DFT (PBEsol) gives one Au adatom at the triangular-microfaceted B step of the Cu(111) surface (remark: the same calculation in r2SCAN+rVV10 missed its lab check on metal adatoms) an adsorption energy at the step's foot, from the free atom (negative if bound) of -4.022 eV.